{"compound": "Li2ZnGeO4", "space_group": "Pc, monoclinic", "method": "HSE06", "theoretical band gap [eV]": 5.09}
{"compound": "Mn3Fe5", "space_group": "Cmmm, orthorhombic", "method": "PBEsol+DMFT at 600 K with a fixed double counting, paramagnetic", "paramagnet's gap by DMFT [eV]": 0.0, "largest instantaneous local moment along one axis by DMFT [μB]": 3.20, "paramagnet's largest lasting local moment along one axis by DMFT [μB]": 2.79}
{"compound": "SrAu3Ge(1 0 0)", "space_group": "P4/nmm, tetragonal", "method": "r2SCAN", "surface energy [J/m²]": 0.67}
{"compound": "Ca2Pd3Cu", "space_group": "R-3m, rhombohedral", "method": "the RPA on formation and cohesion (on r²SCAN's orbitals)", "cohesive energy by the RPA [eV per atom]": 3.46, "formation energy by the RPA [eV per atom]": -0.612}
{"compound": "BeCdGe2P4(1 0 3)", "space_group": "I-4, tetragonal", "method": "r2SCAN", "remark": "may be polar", "surface energy [J/m²]": 0.87}
{"compound": "NaInO", "space_group": "C2/m, monoclinic", "method": "r2SCAN", "density [g/cm³]": 4.85, "energy above competing phases [meV/atom]": 217, "cohesive energy [eV/atom]": 3.23, "states at Fermi level [per eV per atom]": 0.19}
{"compound": "FeAl2Si2", "space_group": "C2/m, monoclinic", "method": "r2SCAN", "formation energy [eV per atom]": -0.06}
{"compound": "Zn3CrN4(0 1 0)", "space_group": "Pmn21, orthorhombic", "system": "spin-restricted", "method": "r2SCAN", "surface energy [J/m²]": 1.04}
{"compound": "PbSiTe3", "space_group": "P-31m", "method": "the RPA on a reaction (on r²SCAN's orbitals)", "energy given off on taking up O2 by the RPA [eV per molecule]": 9.24}
{"compound": "eta-Mn3N2", "method": "r2SCAN", "density [g/cm³]": 6.05, "energy above competing phases [meV/atom]": -47, "cohesive energy [eV/atom]": 4.44, "states at Fermi level [per eV per atom]": 0.28}
{"compound": "V3CAs", "space_group": "Cmcm", "method": "r2SCAN", "density [g/cm³]": 6.65, "energy above competing phases [meV/atom]": 23, "cohesive energy [eV/atom]": 5.50, "states at Fermi level [per eV per atom]": 0.66}
{"compound": "ZnZrN2", "space_group": "R-3m, rhombohedral", "method": "r2SCAN", "magnetic moment [μB per atom]": 0.00}